Calculated properties

Calculations on TiGeO4 [Cmmm] (-1% biaxial strain in the (100) plane) with PBE+U yield an energy relative to the unstrained cell of 3.498 meV/atom and a mean in-plane stress, positive in tension of -5.484 GPa.
With MACE-MPA-0 (machine-learned potential), we obtain for intermetallic VW₂ [Fmmm, orthorhombic] ((001) biaxial strain, ε = +0.8%) an energy relative to the unstrained cell of 2.987 meV/atom and a mean in-plane stress, positive in tension of 3.832 GPa.
With PET-OMat-S (machine-learned potential), we obtain for Y2GeO5 [C2/c] (-2.4% biaxial strain in the (100) plane) an energy relative to the unstrained cell of 6.525 meV/atom and a mean in-plane stress, positive in tension of -3.022 GPa.
With PBE+D3, we obtain for Ga5AlP6 [Cm] (remark: doubtful) an electron effective mass of 0.36 electron masses.
With PBE+U, we obtain for titanium tantalum vanadium selenide (Ti₂TaVSe₈) [Cmm2, orthorhombic] a density of states within about 0.4 eV of the Fermi level of 0.359 states/eV per atom, a spin polarisation near the Fermi level of 23.51 % and a largest spin moment on one atom of 1.857 μB.
With r2SCAN, we obtain for a sheet of HfTiSiGeTe8 (remark: doubtful) an ionization energy of 4.9 eV.
With RPBE+D3, we obtain for InAlN2 [P3m1] (+1% biaxial strain in the (0001) plane, other dimensions held) a hole mass (harmonic mean over directions) of 0.428 m_e.
Calculations on Ge₅SSe₂Te₂ [Cm, monoclinic] ((001) biaxial strain, ε = -3%) with PET-OMAD-S (machine-learned potential) yield a volume of 23 Å³ per atom.
Calculations on PbMgS2 [R-3m] with PET-MAD-S 1.6 (machine-learned potential) yield a formation energy of -1.2 eV per atom.
With Stillinger-Weber (force field), we obtain for ZnSe (zinc selenide) ((001) biaxial strain, ε = +1.5%) an energy relative to the unstrained cell of 2.992 meV/atom and a mean in-plane stress, positive in tension of 1.425 GPa.
Calculations on intermetallic Na₂Pt [P6₃/mmc, hexagonal] ((10-10) biaxial strain, ε = +1%) with PBE (remark: without LO-TO splitting) yield a highest zone-center phonon of 217 cm⁻¹.
With PBEsol, we obtain for MgCdSSe [Pmm2, orthorhombic] a lowest optical phonon at the zone centre (negative if imaginary) of 61.84 cm⁻¹, a mean electronic relative permittivity of 5.522 and a long-wavelength refractive index (mean over directions) of 2.350.
With WC, we obtain for yttrium scandium indium nitride (YSc₂In₂N₅) [R3m, rhombohedral] ((0001) biaxial strain, ε = +1.5%) a hole mass (harmonic mean over directions) of 0.574 m_e.
With HSE06@PBE, we obtain for ordered Ga₀.₁₂₅Al₀.₈₇₅N [P3m1, trigonal] ((0001) biaxial strain, ε = -2.25%) a calculated band gap of 4.8 eV.
Calculations on yttrium scandium gallium nitride (YSc₄GaN₆) [Cm, monoclinic] with r2SCAN yield an electron effective mass of 0.30 electron masses.
Calculations on half-Heusler yttrium platinum antimonide with LDA yield a bulk modulus of 117 GPa.
With PBE, we obtain for yttrium lutetium oxide (Y₃LuO₆) [R3, rhombohedral] an electron effective mass of 0.47 electron masses.
Calculations on KTiOSe [Pmm2] (+1.5% biaxial strain in the (100) plane) with SCAN yield a largest spin moment on one atom of 0.891 μB.
Calculations on calcium tin sulfide (CaSnS₂) [R-3m, rhombohedral] with PBEsol (remark: without LO-TO splitting) yield a highest zone-center phonon of 245 cm⁻¹.
With LDA, we obtain for lead iron niobium oxide (Pb₂FeNbO₆) [P4/mmm, tetragonal] (+1.6% axial strain in the [001] direction) a magnetic moment of 0.4 μB per atom.
Calculations on Sn₂Cd₂SeTe₃ [P4/mmm, tetragonal] with PBE yield a density of states within about 0.2 eV of the Fermi level of 0.212 states/eV per atom.
With PBEsol, we obtain for MnFe5 [P-3m1] (-0.75% biaxial strain in the (0001) plane) (remark: doubtful) an energy relative to the unstrained cell of 1.884 meV/atom.
With PBEsol, we obtain for indium gallium aluminum nitride (InGa₃Al₂N₆) [Cm, monoclinic] ((010) biaxial strain, ε = -1.5%) a volume of 11 Å³ per atom.
With PET-OMat-S (machine-learned potential), we obtain for AlIn₃As₃Sb [R3m, rhombohedral] a volume of 30 Å³ per atom.
Calculations on scandium copper aluminum oxide (ScCu₂AlO₄) [P-3m1, trigonal] with WC yield a volume of 11 Å³ per atom.
With PBEsol, we obtain for Ga2Al3P4As [R3m] a calculated smallest direct gap of 1.528 eV.
With PBEsol, we obtain for intermetallic PtCuGa [F-43m, cubic] (cell parameters taken from PtCuNi) a lowest optical phonon at the zone centre (negative if imaginary) of 157.5 cm⁻¹.
With PBE, we obtain for CaBe2Ge2-type Ni₂LaAs₂ ((001) biaxial strain, ε = -1.2%) a volume of 17 Å³ per atom.
Calculations on FeWO3F2 [Cmcm] with PBE+U yield a magnetic moment of 0.0 μB per atom.
With PET-OMAD-S+D3(BJ) (machine-learned potential), we obtain for ordered GaSe₀.₅S₀.₅ [P-6m2, hexagonal] (-2% axial strain in the [1-100] direction) an energy relative to the unstrained cell of 2.735 meV/atom and a uniaxial stress, positive in tension of -1.984 GPa.
With LAK, we obtain for IrBC [P6₃mc, hexagonal] a calculated band gap of 0.0 eV.
With PBE, we obtain for NbRh2 [P6422] (at 4.5 GPa) a volume of 15 Å³ per atom.